formula & symmetry & system & functional & remark & result \\
\hline
Ni3ZnAl2 & P4/mmm & (110) surface, 8.1 Å film & r²SCAN-L & - & density of states within about 0.2 eV of the Fermi level 0.478 states/eV per atom \\
tetragonal Zn$_2$PdNb & #123 & (110) face, slab thickness = 8.1 Å & PBEsol & doubtful & density of states within about 0.2 eV of the Fermi level 0.688 states/eV per atom \\
ScGeTe & P4/nmm & (100) surface, 13.4 Å film & PBEsol & - & density of states within about 0.2 eV of the Fermi level 0.547 states/eV per atom \\
V2Ru & Cmcm & - & r2SCAN & - & density of states within about 0.2 eV of the Fermi level 0.631 states/eV per atom \\
orthorhombic FeUSi & #62 & (010) face, slab thickness = 5.8 Å & r2SCAN & - & density of states within about 0.2 eV of the Fermi level 1.568 states/eV per atom \\
VCoNi2Si5 & Imm2 & - & HISS & doubtful: the average over energy may be far from the value at the Fermi level itself, and can even change the other way & density of states within about 0.2 eV of the Fermi level 0.182 states/eV per atom \\
monoclinic K$_3$Sb$_2$ & #15 & (110) face, slab thickness = 19.3 Å & HSE06 & - & density of states within about 0.2 eV of the Fermi level 0.430 states/eV per atom \\
ZrTa2N & P4/nmm & (100) surface, 4.9 Å film & BEEF-vdW & - & density of states within about 0.2 eV of the Fermi level 0.745 states/eV per atom \\
orthorhombic GaFeGe & #70 & (010) face, slab thickness = 8.5 Å & r2SCAN & - & density of states within about 0.2 eV of the Fermi level 0.477 states/eV per atom; spin polarisation near the Fermi level -28.10 %; largest spin moment on one atom 2.511 μB \\
tetragonal IrTa$_8$ & #139 & (110) face, slab thickness = 13.7 Å & r2SCAN & - & density of states within about 0.2 eV of the Fermi level 0.914 states/eV per atom \\
tetragonal RhCaP & #109 & (110) face, slab thickness = 10.2 Å & r²SCAN+SOC & - & density of states within about 0.2 eV of the Fermi level 0.374 states/eV per atom \\
δ-Bi$_2$Pt & - & (110) face, slab thickness = 8.6 Å & PBEsol & doubtful & density of states within about 0.2 eV of the Fermi level 0.512 states/eV per atom \\
orthorhombic PdRu$_3$Zr$_2$Si$_3$ & #38 & (010) face, slab thickness = 21.7 Å & HSE06 & - & density of states within about 0.2 eV of the Fermi level 0.387 states/eV per atom \\
trigonal Ni$_2$CoV$_3$Si$_3$ & #156 & (11$\bar{2}$0) face, slab thickness = 5.6 Å & LDA & - & density of states within about 0.2 eV of the Fermi level 0.993 states/eV per atom \\
Pt5Ni & Cmmm & (010) surface, 5.8 Å film & PBEsol+SOC & - & density of states within about 0.2 eV of the Fermi level 1.597 states/eV per atom; largest spin moment on one atom 0.718 μB; largest orbital moment on one atom, in size 0.083 μB \\
CsCl-type TmCd & Pm-3m & (110) surface, 5.2 Å film & PBEsol & - & density of states within about 0.2 eV of the Fermi level 4.979 states/eV per atom; spin polarisation near the Fermi level -86.08 %; largest spin moment on one atom 1.194 μB \\
monoclinic AlAgSr$_2$ & #11 & (010) face, slab thickness = 9.3 Å & HSE12s & - & density of states within about 0.2 eV of the Fermi level 0.640 states/eV per atom \\
hexagonal AgPd$_3$ & #194 & (0001) face, slab thickness = 4.6 Å & SOGGA & - & density of states within about 0.2 eV of the Fermi level 1.414 states/eV per atom \\
trigonal Al$_3$Cu$_3$Ir$_2$ & #156 & (11$\bar{2}$0) face, slab thickness = 4.2 Å & r2SCAN & - & density of states within about 0.2 eV of the Fermi level 0.489 states/eV per atom \\
tetragonal SnAg$_2$Y$_2$ & #127 & (100) face, slab thickness = 7.6 Å & HSE06 & doubtful & density of states within about 0.2 eV of the Fermi level 0.695 states/eV per atom \\
tetragonal PtRh$_3$ & #139 & - & r²SCAN+D3(BJ)-ATM & - & density of states within about 0.2 eV of the Fermi level 1.414 states/eV per atom; mean Fermi velocity 4.428 10⁵ m/s \\
Hf5Pd3 & P4/mmm & (110) surface, 6.9 Å film & r2SCAN & - & density of states within about 0.2 eV of the Fermi level 1.065 states/eV per atom \\
CaC2-type CeC$_2$ & - & - & r2SCAN & doubtful: the average over energy may be far from the value at the Fermi level itself, and can even change the other way & density of states within about 0.2 eV of the Fermi level 1.408 states/eV per atom \\
tetragonal NiPd$_4$Mg$_5$ & #123 & - & PBEsol & doubtful & density of states within about 0.2 eV of the Fermi level 0.304 states/eV per atom \\